DFT results

* gas-phase oxidative addition MoCp2 + CH3OH → MoH(CH3O)Cp2: transition-state theory with Eckart tunneling on ωB97M-V//ωB97X-D3(BJ) (remark: this method missed its lab check on rates; needs a change of spin, so may be far slower; may be far slower at low pressure) decadic logarithm of the infinite-pressure rate coefficient in cm³ s⁻¹ molecule⁻¹ for the singlet route at 100 °C -23.4, decadic logarithm of the infinite-pressure rate coefficient in cm³ s⁻¹ molecule⁻¹ for the singlet route at 200 °C -21.8, decadic logarithm of the infinite-pressure rate coefficient in cm³ s⁻¹ molecule⁻¹ for the singlet route at 300 °C -20.6, decadic logarithm of the infinite-pressure rate coefficient in cm³ s⁻¹ molecule⁻¹ for the singlet route at 400 °C -19.7
* gas-phase addition pathway from OsO4 + NH3 to OsO2(NH2O)(OH): transition-state theory with Eckart tunneling on ωB97M-V//ωB97X-D3(BJ) (remark: not checked against measurements; may be far slower at low pressure) log10 of the high-pressure-limit rate constant (cm³ molecule⁻¹ s⁻¹) at 100 °C -34.9, log10 of the high-pressure-limit rate constant (cm³ molecule⁻¹ s⁻¹) at 200 °C -30.3, log10 of the high-pressure-limit rate constant (cm³ molecule⁻¹ s⁻¹) at 300 °C -27.2, log10 of the high-pressure-limit rate constant (cm³ molecule⁻¹ s⁻¹) at 400 °C -25.0
* ScBr2 + SiH3Br abstraction channel of the gas-phase ScBr3 + SiH3 reaction: transition-state theory with Eckart tunneling on ωB97M-V//ωB97X-D3(BJ) (remark: not checked against measurements; in ωB97M-V at 300 °C it's limited by the products' separation, so only an upper bound; overstated, as the saddle lies below the reactants) log10 of the high-pressure-limit rate constant (cm³ molecule⁻¹ s⁻¹) at 100 °C -12.3, log10 of the high-pressure-limit rate constant (cm³ molecule⁻¹ s⁻¹) at 200 °C -11.7, log10 of the high-pressure-limit rate constant (cm³ molecule⁻¹ s⁻¹) at 300 °C -11.4, log10 of the high-pressure-limit rate constant (cm³ molecule⁻¹ s⁻¹) at 400 °C -11.3
* silyl-transfer reaction TaF5 + Si2Cl6 → Ta(SiCl3)F4 + SiCl3F in the gas phase: transition-state theory with Eckart tunneling on r²SCAN-D4//ωB97X-D3(BJ) (remark: not checked against measurements) log10 of the high-pressure-limit rate constant (cm³ molecule⁻¹ s⁻¹) at 100 °C -32.9, log10 of the high-pressure-limit rate constant (cm³ molecule⁻¹ s⁻¹) at 200 °C -29.2, log10 of the high-pressure-limit rate constant (cm³ molecule⁻¹ s⁻¹) at 300 °C -26.8, log10 of the high-pressure-limit rate constant (cm³ molecule⁻¹ s⁻¹) at 400 °C -25.0
* the gas-phase oxidative addition PtCl2(CO)2 + SiH4 → PtH(SiH3)Cl2(CO)2: transition-state theory with Eckart tunneling on ωB97M-V//ωB97X-D3(BJ) (remark: this method missed its lab check on rates; may be far slower at low pressure) log10 of the high-pressure-limit rate constant (cm³ molecule⁻¹ s⁻¹) at 100 °C -23.8, log10 of the high-pressure-limit rate constant (cm³ molecule⁻¹ s⁻¹) at 200 °C -21.4, log10 of the high-pressure-limit rate constant (cm³ molecule⁻¹ s⁻¹) at 300 °C -19.8, log10 of the high-pressure-limit rate constant (cm³ molecule⁻¹ s⁻¹) at 400 °C -18.7
* gas-phase conversion of TiF4 to Ti(NH2NH)F3 via protonolysis by N2H4 with release of HF: transition-state theory with Eckart tunneling on ωB97M-V//ωB97X-D3(BJ) (remark: this method missed its lab check on rates) log10 of the high-pressure-limit rate constant (cm³ molecule⁻¹ s⁻¹) at 100 °C -19.2, log10 of the high-pressure-limit rate constant (cm³ molecule⁻¹ s⁻¹) at 200 °C -18.0, log10 of the high-pressure-limit rate constant (cm³ molecule⁻¹ s⁻¹) at 300 °C -17.3, log10 of the high-pressure-limit rate constant (cm³ molecule⁻¹ s⁻¹) at 400 °C -16.7
* the gas-phase reaction Al(CH3CH(CH3)O)(CH3)2 + SiH(OSiH3)3 → Al(Si(OSiH3)3)(CH3CH(CH3)O)(CH3) + CH4, second reactant: a molecular model of a hydride; surface modeled: silica: transition-state theory with Eckart tunneling on PW6B95-D3(BJ)//ωB97X-D3(BJ) (remark: not checked against measurements; another of the model's groups binds in the highest saddle, which may lie too low) log10 of the high-pressure-limit rate constant (cm³ molecule⁻¹ s⁻¹) at 100 °C -34.8, log10 of the high-pressure-limit rate constant (cm³ molecule⁻¹ s⁻¹) at 200 °C -31.0, log10 of the high-pressure-limit rate constant (cm³ molecule⁻¹ s⁻¹) at 300 °C -28.5, log10 of the high-pressure-limit rate constant (cm³ molecule⁻¹ s⁻¹) at 400 °C -26.7
* gas-phase reaction Hf(CH3)2Cp2 + cyclo[OSiH2OSiH2OSiH2] → Hf(OSiH2OSiH2OSiH2CH3)(CH3)Cp2, second reactant: a molecular model of a siloxane ring of three Si; surface modeled: silica: transition-state theory with Eckart tunneling on PW6B95-D3(BJ)//ωB97X-D3(BJ) (remark: not checked against measurements) log10 of the high-pressure-limit rate constant (cm³ molecule⁻¹ s⁻¹) at 100 °C -25.8, log10 of the high-pressure-limit rate constant (cm³ molecule⁻¹ s⁻¹) at 200 °C -24.0, log10 of the high-pressure-limit rate constant (cm³ molecule⁻¹ s⁻¹) at 300 °C -22.8, log10 of the high-pressure-limit rate constant (cm³ molecule⁻¹ s⁻¹) at 400 °C -21.9
* gas-phase oxidative addition Ru(tmm)(CO)2 + CH3CH2I → Ru(C2H5)(tmm)I(CO)2, tmm: trimethylenemethane: transition-state theory with Eckart tunneling on r²SCAN-D4//ωB97X-D3(BJ) (remark: the same calculation in ωB97M-V missed its lab check on rates; may be far slower at low pressure; backside and radical paths weren't searched) log10 of the high-pressure-limit rate constant (cm³ molecule⁻¹ s⁻¹) at 100 °C -21.9, log10 of the high-pressure-limit rate constant (cm³ molecule⁻¹ s⁻¹) at 200 °C -20.5, log10 of the high-pressure-limit rate constant (cm³ molecule⁻¹ s⁻¹) at 300 °C -19.6, log10 of the high-pressure-limit rate constant (cm³ molecule⁻¹ s⁻¹) at 400 °C -18.9
* gas-phase conversion of SiH2Cl2 to SiH2ClNHC(CH3)3 via protonolysis by (CH3)3CNH2 with release of HCl: transition-state theory with Eckart tunneling on ωB97M-V//ωB97X-D3(BJ) (remark: this method missed its lab check on rates) log10 of the high-pressure-limit rate constant (cm³ molecule⁻¹ s⁻¹) at 100 °C -17.6, log10 of the high-pressure-limit rate constant (cm³ molecule⁻¹ s⁻¹) at 200 °C -17.1, log10 of the high-pressure-limit rate constant (cm³ molecule⁻¹ s⁻¹) at 300 °C -16.8, log10 of the high-pressure-limit rate constant (cm³ molecule⁻¹ s⁻¹) at 400 °C -16.5
* gas-phase oxidative addition MoCp2 + SiH2Cl2 → Mo(SiH2Cl)Cp2Cl: transition-state theory with Eckart tunneling on PW6B95-D3(BJ)//ωB97X-D3(BJ) (remark: the same calculation in ωB97M-V missed its lab check on rates; needs a change of spin, so may be far slower; overstated, as the saddle lies below the reactants; may be far slower at low pressure) common logarithm of the limiting high-pressure second-order rate constant in cm³/(molecule·s) at 100 °C via the triplet pathway -13.4, common logarithm of the limiting high-pressure second-order rate constant in cm³/(molecule·s) at 200 °C via the triplet pathway -13.8, common logarithm of the limiting high-pressure second-order rate constant in cm³/(molecule·s) at 300 °C via the triplet pathway -13.9, common logarithm of the limiting high-pressure second-order rate constant in cm³/(molecule·s) at 400 °C via the triplet pathway -14.0
* the gas-phase reaction WCl5 + cyclo[OSiH2OSiH2] → W(OSiH2OSiH2Cl)Cl4, second reactant: a molecular model of a siloxane ring of two Si; surface modeled: silica: transition-state theory with Eckart tunneling on ωB97M-V//ωB97X-D3(BJ) (remark: not checked against measurements; overstated, as the saddle lies below the reactants; strong spin-orbit coupling is left out) log10 of the high-pressure-limit rate constant (cm³ molecule⁻¹ s⁻¹) at 100 °C -9.6, log10 of the high-pressure-limit rate constant (cm³ molecule⁻¹ s⁻¹) at 200 °C -9.6, log10 of the high-pressure-limit rate constant (cm³ molecule⁻¹ s⁻¹) at 300 °C -9.9, log10 of the high-pressure-limit rate constant (cm³ molecule⁻¹ s⁻¹) at 400 °C -10.4
* gas-phase abstraction Ru(EtCp)2 + H → Ru(cyclo[C(CH2CH2)CHCHCHCH])(EtCp) + H2: transition-state theory with Eckart tunneling on PW6B95-D3(BJ)//ωB97X-D3(BJ) (remark: not checked against measurements) log10 of the high-pressure-limit rate constant (cm³ molecule⁻¹ s⁻¹) at 100 °C -14.4, log10 of the high-pressure-limit rate constant (cm³ molecule⁻¹ s⁻¹) at 200 °C -13.7, log10 of the high-pressure-limit rate constant (cm³ molecule⁻¹ s⁻¹) at 300 °C -13.1, log10 of the high-pressure-limit rate constant (cm³ molecule⁻¹ s⁻¹) at 400 °C -12.7
* the gas-phase oxidative addition RhCp + CH4 → RhH(CH3)Cp: transition-state theory with Eckart tunneling on r²SCAN-D4//ωB97X-D3(BJ) (remark: the same calculation in ωB97M-V missed its lab check on rates; needs a change of spin, so may be far slower; may be far slower at low pressure) decadic logarithm of the infinite-pressure rate coefficient in cm³ s⁻¹ molecule⁻¹ for the singlet route at 100 °C -10.6, decadic logarithm of the infinite-pressure rate coefficient in cm³ s⁻¹ molecule⁻¹ for the singlet route at 200 °C -11.0, decadic logarithm of the infinite-pressure rate coefficient in cm³ s⁻¹ molecule⁻¹ for the singlet route at 300 °C -11.2, decadic logarithm of the infinite-pressure rate coefficient in cm³ s⁻¹ molecule⁻¹ for the singlet route at 400 °C -11.3
* abstraction reaction ReF6 + H → ReF5 + HF in the gas phase: transition-state theory with Eckart tunneling on PBE0-D3(BJ)//ωB97X-D3(BJ) (remark: not checked against measurements; strong spin-orbit coupling is left out) log10 of the high-pressure-limit rate constant (cm³ molecule⁻¹ s⁻¹) at 100 °C -11.8, log10 of the high-pressure-limit rate constant (cm³ molecule⁻¹ s⁻¹) at 200 °C -11.5, log10 of the high-pressure-limit rate constant (cm³ molecule⁻¹ s⁻¹) at 300 °C -11.2, log10 of the high-pressure-limit rate constant (cm³ molecule⁻¹ s⁻¹) at 400 °C -11.0
* the gas-phase silylation CuI + SiH4 → Cu(SiH3) + HI: transition-state theory with Eckart tunneling on CCSD(T)//ωB97X-D3(BJ) (remark: not checked against measurements; its basis overbinds saddles with such heavy atoms, so the barrier is probably too low) log10 of the high-pressure-limit rate constant (cm³ molecule⁻¹ s⁻¹) at 100 °C -24.0, log10 of the high-pressure-limit rate constant (cm³ molecule⁻¹ s⁻¹) at 200 °C -20.7, log10 of the high-pressure-limit rate constant (cm³ molecule⁻¹ s⁻¹) at 300 °C -18.7, log10 of the high-pressure-limit rate constant (cm³ molecule⁻¹ s⁻¹) at 400 °C -17.3
* gas-phase reaction MoOF4 + HOSiH2OSiH2OH → MoO(OSiH2OSiH2OH)F3 + HF, path: proton relay through the neighboring OH; second reactant: a molecular model of a pair of neighbouring silanols; surface modeled: silica: transition-state theory with Eckart tunneling on PBE0-D3(BJ)//ωB97X-D3(BJ) (remark: not checked against measurements; the direct proton transfer may be lower; overstated, as the saddle lies below the reactants) log10 of the high-pressure-limit rate constant (cm³ molecule⁻¹ s⁻¹) at 100 °C -15.7, log10 of the high-pressure-limit rate constant (cm³ molecule⁻¹ s⁻¹) at 200 °C -15.9, log10 of the high-pressure-limit rate constant (cm³ molecule⁻¹ s⁻¹) at 300 °C -16.0, log10 of the high-pressure-limit rate constant (cm³ molecule⁻¹ s⁻¹) at 400 °C -16.1
* the gas-phase abstraction IrH(CO)4 + CH3 → Ir(CO)4 + CH4: transition-state theory with Eckart tunneling on PBE0-D3(BJ)//ωB97X-D3(BJ) (remark: not checked against measurements; strong spin-orbit coupling is left out) log10 of the high-pressure-limit rate constant (cm³ molecule⁻¹ s⁻¹) at 100 °C -12.3, log10 of the high-pressure-limit rate constant (cm³ molecule⁻¹ s⁻¹) at 200 °C -12.4, log10 of the high-pressure-limit rate constant (cm³ molecule⁻¹ s⁻¹) at 300 °C -12.4, log10 of the high-pressure-limit rate constant (cm³ molecule⁻¹ s⁻¹) at 400 °C -12.4
* gas-phase ligand-exchange reaction BCl3 + Zn(C2H5)2 → BCl2CH2CH3 + Zn(C2H5)Cl: transition-state theory with Eckart tunneling on PW6B95-D3(BJ)//ωB97X-D3(BJ) (remark: not checked against measurements) log10 of the high-pressure-limit rate constant (cm³ molecule⁻¹ s⁻¹) at 100 °C -17.0, log10 of the high-pressure-limit rate constant (cm³ molecule⁻¹ s⁻¹) at 200 °C -16.6, log10 of the high-pressure-limit rate constant (cm³ molecule⁻¹ s⁻¹) at 300 °C -16.3, log10 of the high-pressure-limit rate constant (cm³ molecule⁻¹ s⁻¹) at 400 °C -16.0
* gas-phase abstraction Ir(EtCp)(cod) + CH3 → Ir(cyclo[CH2CH2CHCHCH2CHCHCH])(EtCp) + CH4, cod: 1,5-cyclooctadiene: transition-state theory with Eckart tunneling on PBE0-D3(BJ)//ωB97X-D3(BJ) (remark: not checked against measurements) log10 of the high-pressure-limit rate constant (cm³ molecule⁻¹ s⁻¹) at 100 °C -15.6, log10 of the high-pressure-limit rate constant (cm³ molecule⁻¹ s⁻¹) at 200 °C -15.1, log10 of the high-pressure-limit rate constant (cm³ molecule⁻¹ s⁻¹) at 300 °C -14.8, log10 of the high-pressure-limit rate constant (cm³ molecule⁻¹ s⁻¹) at 400 °C -14.5
* gas-phase reaction Hf(MeCp)2(CH3)2 + cyclo[CH2SiH2CH2SiH2] → Hf(CH2SiH2CH2SiH2CH3)(MeCp)2(CH3), second reactant: a molecular model of a carbosilane ring of two Si; surface modeled: a low-k organosilicate: transition-state theory with Eckart tunneling on PBE0-D3(BJ)//ωB97X-D3(BJ) (remark: not checked against measurements; another of the model's groups binds in the highest saddle, which may lie too low) log10 of the high-pressure-limit rate constant (cm³ molecule⁻¹ s⁻¹) at 100 °C -38.4, log10 of the high-pressure-limit rate constant (cm³ molecule⁻¹ s⁻¹) at 200 °C -34.0, log10 of the high-pressure-limit rate constant (cm³ molecule⁻¹ s⁻¹) at 300 °C -31.1, log10 of the high-pressure-limit rate constant (cm³ molecule⁻¹ s⁻¹) at 400 °C -29.1
* gas-phase reaction HfCpCl3 + cyclo[OSiH2OSiH2OSiH2OSiH2] → Hf(OSiH2OSiH2OSiH2OSiH2(cyclo[CHCHCHCHCH]))Cl3, second reactant: a molecular model of a siloxane ring of four Si; surface modeled: silica: transition-state theory with Eckart tunneling on PBE0-D3(BJ)//ωB97X-D3(BJ) (remark: not checked against measurements; another of the model's groups binds in the highest saddle, which may lie too low) log10 of the high-pressure-limit rate constant (cm³ molecule⁻¹ s⁻¹) at 100 °C -41.0, log10 of the high-pressure-limit rate constant (cm³ molecule⁻¹ s⁻¹) at 200 °C -36.0, log10 of the high-pressure-limit rate constant (cm³ molecule⁻¹ s⁻¹) at 300 °C -32.6, log10 of the high-pressure-limit rate constant (cm³ molecule⁻¹ s⁻¹) at 400 °C -30.3
* silyl-transfer reaction SiCl(CH3)3 + Si2H6 → CH3Si(CH3)2SiH3 + SiH3Cl in the gas phase: transition-state theory with Eckart tunneling on PBE0-D3(BJ)//ωB97X-D3(BJ) (remark: not checked against measurements) log10 of the high-pressure-limit rate constant (cm³ molecule⁻¹ s⁻¹) at 100 °C -49.7, log10 of the high-pressure-limit rate constant (cm³ molecule⁻¹ s⁻¹) at 200 °C -42.4, log10 of the high-pressure-limit rate constant (cm³ molecule⁻¹ s⁻¹) at 300 °C -37.5, log10 of the high-pressure-limit rate constant (cm³ molecule⁻¹ s⁻¹) at 400 °C -34.1
* Cu + CH3Cl product channel of the gas-phase CuCl + CH3 reaction: transition-state theory with Eckart tunneling on PBE0-D3(BJ)//ωB97X-D3(BJ) (remark: not checked against measurements; the pair may be trapped as a complex) log10 of the high-pressure-limit rate constant (cm³ molecule⁻¹ s⁻¹) at 100 °C -16.4, log10 of the high-pressure-limit rate constant (cm³ molecule⁻¹ s⁻¹) at 200 °C -15.7, log10 of the high-pressure-limit rate constant (cm³ molecule⁻¹ s⁻¹) at 300 °C -15.1, log10 of the high-pressure-limit rate constant (cm³ molecule⁻¹ s⁻¹) at 400 °C -14.8
* the gas-phase ligand exchange Si(OCH3)4 + SiH2Cl2 → SiCl(OCH3)3 + SiH2ClOCH3: transition-state theory with Eckart tunneling on r²SCAN-D4//ωB97X-D3(BJ) (remark: not checked against measurements; part of the path wasn't followed, so the barrier may be higher) log10 of the high-pressure-limit rate constant (cm³ molecule⁻¹ s⁻¹) at 100 °C -28.9, log10 of the high-pressure-limit rate constant (cm³ molecule⁻¹ s⁻¹) at 200 °C -26.1, log10 of the high-pressure-limit rate constant (cm³ molecule⁻¹ s⁻¹) at 300 °C -24.2, log10 of the high-pressure-limit rate constant (cm³ molecule⁻¹ s⁻¹) at 400 °C -22.9
* gas-phase conversion of MoO2Cl2 to MoO2(CH3O)Cl via protonolysis by CH3OH with release of HCl: transition-state theory with Eckart tunneling on r²SCAN-D4//ωB97X-D3(BJ) (remark: the same calculation in ωB97M-V missed its lab check on rates) log10 of the high-pressure-limit rate constant (cm³ molecule⁻¹ s⁻¹) at 100 °C -16.8, log10 of the high-pressure-limit rate constant (cm³ molecule⁻¹ s⁻¹) at 200 °C -16.2, log10 of the high-pressure-limit rate constant (cm³ molecule⁻¹ s⁻¹) at 300 °C -15.9, log10 of the high-pressure-limit rate constant (cm³ molecule⁻¹ s⁻¹) at 400 °C -15.6
* the gas-phase oxidative addition Ir(acac)(CO)2 + H2 → IrH2(acac)(CO)2, acac: acetylacetonate: transition-state theory with Eckart tunneling on PW6B95-D3(BJ)//ωB97X-D3(BJ) (remark: the same calculation in ωB97M-V missed its lab check on rates; may be far slower at low pressure) log10 of the high-pressure-limit rate constant (cm³ molecule⁻¹ s⁻¹) at 100 °C -27.2, log10 of the high-pressure-limit rate constant (cm³ molecule⁻¹ s⁻¹) at 200 °C -23.9, log10 of the high-pressure-limit rate constant (cm³ molecule⁻¹ s⁻¹) at 300 °C -21.7, log10 of the high-pressure-limit rate constant (cm³ molecule⁻¹ s⁻¹) at 400 °C -20.1
* gas-phase conversion of RhCl(CO)2 to Rh(NH2NH)(CO)2 via protonolysis by N2H4 with release of HCl: transition-state theory with Eckart tunneling on r²SCAN-D4//ωB97X-D3(BJ) (remark: the same calculation in ωB97M-V missed its lab check on rates; overstated, as the saddle lies below the reactants; the pair may be trapped as a complex) log10 of the high-pressure-limit rate constant (cm³ molecule⁻¹ s⁻¹) at 100 °C -9.4, log10 of the high-pressure-limit rate constant (cm³ molecule⁻¹ s⁻¹) at 200 °C -9.6, log10 of the high-pressure-limit rate constant (cm³ molecule⁻¹ s⁻¹) at 300 °C -10.3, log10 of the high-pressure-limit rate constant (cm³ molecule⁻¹ s⁻¹) at 400 °C -11.0
* gas-phase reaction MoCl5 + cyclo[NHSiH2NHSiH2] → Mo(cyclo[NSiH2NHSiH2])Cl4 + HCl, second reactant: a molecular model of a silazane ring of two Si; surface modeled: silicon nitride: transition-state theory with Eckart tunneling on r²SCAN-D4//ωB97X-D3(BJ) (remark: not checked against measurements; a structure keeps a stray imaginary mode) log10 of the high-pressure-limit rate constant (cm³ molecule⁻¹ s⁻¹) at 100 °C -14.1, log10 of the high-pressure-limit rate constant (cm³ molecule⁻¹ s⁻¹) at 200 °C -14.4, log10 of the high-pressure-limit rate constant (cm³ molecule⁻¹ s⁻¹) at 300 °C -14.5, log10 of the high-pressure-limit rate constant (cm³ molecule⁻¹ s⁻¹) at 400 °C -14.6
* gas-phase ligand-exchange reaction Rh(CH2CHCH2)(CO)2 + Al(CH3)3 → Rh(CH3)(CO)2 + Al(CH2CHCH2)(CH3)2: transition-state theory with Eckart tunneling on r²SCAN-D4//ωB97X-D3(BJ) (remark: not checked against measurements; in ωB97M-V at 300 °C it's limited by the products' separation, so only an upper bound) log10 of the high-pressure-limit rate constant (cm³ molecule⁻¹ s⁻¹) at 100 °C -29.2, log10 of the high-pressure-limit rate constant (cm³ molecule⁻¹ s⁻¹) at 200 °C -24.7, log10 of the high-pressure-limit rate constant (cm³ molecule⁻¹ s⁻¹) at 300 °C -21.7, log10 of the high-pressure-limit rate constant (cm³ molecule⁻¹ s⁻¹) at 400 °C -19.6
* the gas-phase reaction Si(CH3)2(N(CH3)2)2 + Si(OCH3)(OSiH3)3 → Si(CH3)2(OCH3)(N(CH3)2) + Si(OSiH3)3(N(CH3)2), second reactant: a molecular model of a methoxy group; surface modeled: silica: transition-state theory with Eckart tunneling on ωB97M-V//ωB97X-D3(BJ) (remark: not checked against measurements; part of the path wasn't followed, so the barrier may be higher) log10 of the high-pressure-limit rate constant (cm³ molecule⁻¹ s⁻¹) at 100 °C -30.3, log10 of the high-pressure-limit rate constant (cm³ molecule⁻¹ s⁻¹) at 200 °C -28.0, log10 of the high-pressure-limit rate constant (cm³ molecule⁻¹ s⁻¹) at 300 °C -26.4, log10 of the high-pressure-limit rate constant (cm³ molecule⁻¹ s⁻¹) at 400 °C -25.3
* gas-phase conversion of AlH(CH3)2 to Al(CH3)2(OOH) via protonolysis by H2O2 with release of H2: transition-state theory with Eckart tunneling on r²SCAN-D4//ωB97X-D3(BJ) (remark: the same calculation in ωB97M-V missed its lab check on rates; overstated, as the saddle lies below the reactants) log10 of the high-pressure-limit rate constant (cm³ molecule⁻¹ s⁻¹) at 100 °C -9.4, log10 of the high-pressure-limit rate constant (cm³ molecule⁻¹ s⁻¹) at 200 °C -9.8, log10 of the high-pressure-limit rate constant (cm³ molecule⁻¹ s⁻¹) at 300 °C -10.4, log10 of the high-pressure-limit rate constant (cm³ molecule⁻¹ s⁻¹) at 400 °C -10.8